Simulation summary

compound	space group	system	functional	remark	result
CrNi2	I4/mmm, #139	-	PBEsol	-	DOS within ~0.4 eV of E_F 1.139 states/eV per atom
MgAg6Bi	P-6m2, #187	-	r2SCAN+SOC	-	DOS within ~0.4 eV of E_F 0.319 states/eV per atom
Ga7N3As4	R3, #146	-	r2SCAN	-	calculated widest DOS gap near the Fermi level E_F 0.830 eV; calculated HOMO-LUMO gap 0.830 eV
HfZrC(11-20) surface	P3m1, #156	8.2 Å thick layer	r2SCAN	-	mean nearest-neighbour (NN) spacing 2.191 Å; slab thickness between the outermost nuclei 6.523 Å; shortest nearest-neighbor distance 2.116 Å
Ba2LaRuO6	R-3, #148	scandium-for-barium substitution, 1 out of 6	HSE12	not the ground state	calculated HOMO-LUMO gap 0.455 eV; net spin magnetization integrated over the cell 8 Bohr magnetons; highest spin moment of any atom 1.918 Bohr magnetons
HfNbS2Te2	P2/m, #10	freestanding sheet, layer count 2	rVV10	-	energy of cleavage 0.48 J/m^2
Ti5Sn2	C2/m, #12	-	r2SCAN	-	a 9.732 Å; lattice constant b 3.805 Å; unit-cell parameter c 6.886 Å
Pt3Sn2	Cmcm	In substituting for Sn (7-fold site), 1 in 12	HSE06	-	DOS within ~0.4 eV of E_F 0.311 states/eV per atom
LaPtRhGe2	-	(100)-cut slab, ~8 Å thick, indexed on the ordered crystal's axes, outermost Pt replaced by Ir	PBEsol	-	E_vac − E_F 4.00 eV
NaGdSe2	R-3m	S substituting for Se, 7.14% S	HSE06	-	net spin magnetization integrated over the cell 49 Bohr magnetons; highest spin moment of any atom 7.027 Bohr magnetons
BaSn3O4	P-62c	Sr substituting for Ba, 25% Sr	HISS+SOC	-	calculated widest DOS gap near the Fermi level E_F 2.892 eV; calculated HOMO-LUMO gap 2.892 eV
BaCoO2	P3121, #152	-	HSE06	-	net spin moment 0.75 μB per atom
Ti2MoAl3	Cmmm, #65	-	PBEsol	-	bulk modulus B 140 GPa
LaTa6Sn6	P6/mmm, #191	neutral tin vacancy (site 3 of 3), pure-element reservoirs, 26-atom supercell	BLYP	doubtful: it includes the strain energy of another functional's geometry	defect formation energy 2.12 eV
WAl12	Im-3	Hg substituting for Al, 1 in 24	HSE06	-	substitution energy 0.84 eV
BaVF6	R-3, #148	-	r2SCAN	-	highest spin moment of any atom 0.960 Bohr magnetons